First-principles data

| crystal | space group | method | remark | top zone-centre optical mode [1/cm] |
|---|---|---|---|---|
| monoclinic Ge11Si3 | Cm, no. 8 | PET-OMAD-S (machine-learned potential) | without LO-TO splitting | 389 |